Computed values

Calculations on the reaction iPr-amd* → CH3CH(CH3)NCCH3* + CH3CH(CH3)N* on Al-terminated Ni2Al3(10-11) (iPr-amd: N,N'-diisopropylacetamidinate) with harmonic transition-state theory on optB88-vdW//rev-vdW-DF2 (remark: the same calculation in rev-vdW-DF2 missed its lab check on barriers) yield a decadic logarithm of the forward rate coefficient in s⁻¹ at 200 °C of 8.2, a decadic logarithm of the forward rate coefficient in s⁻¹ at 300 °C of 8.9, a decadic logarithm of the forward rate coefficient in s⁻¹ at 400 °C of 9.4 and a log10 of the reverse reaction rate per site in s⁻¹ at unit coverages and 300 °C of 0.3.
With harmonic transition-state theory on r2SCAN+rVV10//rev-vdW-DF2, we obtain for the reaction Ru(C6H6)(chd)* → Ru(chd)* + C6H6* on Ru(10-15) precovered with 1.2 chd per nm² (1.69 nm² cell, chd: 1,3-cyclohexadiene) (remark: the same calculation in rev-vdW-DF2 missed its lab check on clean surfaces' barriers; an adsorbate's ring lies on the surface, and has nearly left its metal; DFT didn't follow the whole path; may be too fast, as any rise to the separated fragments isn't counted) a decadic logarithm of the forward rate coefficient in s⁻¹ at 200 °C of 10.1, a decadic logarithm of the forward rate coefficient in s⁻¹ at 300 °C of 10.6 and a decadic logarithm of the forward rate coefficient in s⁻¹ at 400 °C of 10.9.